cubic Mg2NiPd (#225) was studied in DFT (PBEsol), where its density of states within about 0.2 eV of the Fermi energy equals 0.520 states/eV per atom, its average electron speed at the Fermi level equals 5.750 10⁵ m/s, its direction-averaged Drude plasma frequency equals 6.581 eV and its direction-averaged resistivity scaling figure of merit (ρ_0λ) equals 7.995 10⁻¹⁶ Ω m².